Simulation summary

[r²SCAN] Cu3Ag3Al2 in P21/m, 2 + 2 superlattice: theoretical density = 8.153 g cm⁻³, average distance from each atom to its closest neighbor = 2.601 Å, unit-cell parameter a = 4.771 Å, b = 5.501 Å, cell length c = 8.818 Å, β (conventional cell) = 90.05 °
[r²SCAN] Pb3NBi in P63/mmc: theoretical density = 10.66 g cm⁻³, average distance from each atom to its closest neighbor = 2.693 Å, unit-cell parameter a = 6.987 Å, cell length c = 6.222 Å, average nearest-neighbor distance around Pb (CN = 2) = 2.493 Å
[HSE06] MgSiAsP in P-4, SL with (m, n) = (2, 2): theoretical density = 2.993 g cm⁻³, average distance from each atom to its closest neighbor = 2.361 Å, unit-cell parameter a = 5.815 Å, cell length c = 10.39 Å, average nearest-neighbor distance around P (CN = 4) = 2.406 Å, average nearest-neighbor distance around As (CN = 4) = 2.474 Å
[r²SCAN] ZrTiAl6 in P4/nmm, SL with (m, n) = (2, 2): theoretical density = 3.815 g cm⁻³, average distance from each atom to its closest neighbor = 2.777 Å, unit-cell parameter a = 3.937 Å, cell length c = 16.91 Å, average nearest-neighbor distance around Zr (CN = 12) = 2.885 Å, average nearest-neighbor distance around Ti (CN = 12) = 2.824 Å
[PBEsol] ZnCdSb2P2 in Pm, SL with (m, n) = (2, 2): theoretical density = 6.258 g cm⁻³, average distance from each atom to its closest neighbor = 2.615 Å, unit-cell parameter a = 6.910 Å, b = 3.662 Å, cell length c = 10.26 Å, β (conventional cell) = 98.83 °
[r²SCAN] Hf4WRu in P4/mmm: theoretical density = 14.52 g cm⁻³, average distance from each atom to its closest neighbor = 2.822 Å, unit-cell parameter a = 3.312 Å, cell length c = 10.41 Å, average nearest-neighbor distance around Hf (CN = 14) = 3.128 Å
[HSE06] Ca2ZrSiO6 in P4/mmm, SL with (m, n) = (1, 1): theoretical density = 4.211 g cm⁻³, average distance from each atom to its closest neighbor = 1.998 Å, unit-cell parameter a = 3.940 Å, cell length c = 7.504 Å, average nearest-neighbor distance around Si (CN = 6) = 1.867 Å, average nearest-neighbor distance around Zr (CN = 6) = 2.010 Å
[r²SCAN] Ta6AgAu in P4/mmm, 2 + 2 superlattice: theoretical density = 16.19 g cm⁻³, average distance from each atom to its closest neighbor = 2.837 Å, unit-cell parameter a = 3.366 Å, cell length c = 25.18 Å, average nearest-neighbor distance around Au (CN = 14) = 3.053 Å, average nearest-neighbor distance around Ag (CN = 14) = 3.067 Å